With HISS, we obtain for interstitial C near the interface of SiO2 on 4H-SiC(11-20) (4.7 Å into the amorphous SiO2 from interface 1, bonded to 2 O + 1 Si at charge +2, bonded to 1 O + 2 Si at charge -2) (remark: one site in one model; includes a wider rearrangement of the stack; not converged with the cell's size; the same calculation in HSE06 missed its lab check) a transition level above valence band of 4H-SiC (+2/0) of 1.82 eV and a transition level above valence band of 4H-SiC (0/-1) of 2.71 eV.